DFT results

hexagonal titanium monoarsenide (TiAs) (P6$_{3}$/mmc, #194) by DFT-r2SCAN -> E$_{f}$ -1.06 eV atom⁻¹
orthorhombic Sc$_{4}$NaS$_{5}$ (Immm, #71) by DFT-r2SCAN -> E$_{f}$ -2.06 eV atom⁻¹
rhombohedral In$_{2}$LiS$_{3}$Br (R$\bar{3}$m, #166) by r2SCAN+rVV10 -> E$_{f}$ -1.02 eV atom⁻¹
La12Bi3NbO28 (P2/m), no spin by r2SCANh -> E$_{f}$ -3.10 eV atom⁻¹
Li4Zr3S8 (R-3m) by DFT-r2SCAN -> E$_{f}$ -1.68 eV atom⁻¹
monoclinic BaI$_{2}$·2H$_{2}$O (C2/c, #15) by DFT-HSE06 -> E$_{f}$ -1.40 eV atom⁻¹ [experimental value: formation enthalpy = -1218 kJ/mol for BaI2(H2O)2 (monoclinic, 298 K)]
orthorhombic MoV$_{9}$ (Cmmm, #65) by DFT-r2SCAN -> E$_{f}$ -0.02 eV atom⁻¹
orthorhombic InLiTeSe (I2$_{1}$2$_{1}$2$_{1}$, #24) by r2SCAN+rVV10 -> E$_{f}$ -0.88 eV atom⁻¹